When MgRuZn (Imma) is calculated with optB86b-vdW, the volume is 15.7 Å³ per atom.